r²SCAN+rVV10 predicts that polar orthorhombic (space group No. 29) HfO2 with Y on 6.25% of cation sites, compensating V_O on 1.56% and uncompensated V_O on 3.12% of O sites (stress-free, one quasi-random Hf30Y2O61 cell) (remark: not checked against measurements; an electronic state is unsure) has a bulk modulus (Voigt–Reuss–Hill average) of 213 GPa and an arithmetic mean of the Voigt and Reuss shear moduli of 108 GPa. r²SCAN+rVV10 predicts that tetragonal (P42/nmc) ZrO2 with Si on 6.25% of the cation sites, with the dopants filling adjacent cation planes in turn, normal to the polar phase's b axis (stress-free, Zr30Si2O64 cell) (remark: not checked against measurements) has a bulk modulus (Voigt–Reuss–Hill average) of 203 GPa and an arithmetic mean of the Voigt and Reuss shear moduli of 70 GPa.